Benchmark for Am(OH)3 (P63/m)

Formation energy
- experiment: -1366.8 kJ/mol, or -2.0237 eV/atom (formation enthalpy, hexagonal, powder, 298.15 K, recalculated with revised Am metal dissolution enthalpy, solution calorimetry)
- experiment: -1343.6 kJ/mol, or -1.9894 eV/atom (formation enthalpy, 298.15 K, crystalline, from enthalpy of solution in 6 M HCl, solution calorimetry)
- calculated, r2SCAN: -1.847 eV/atom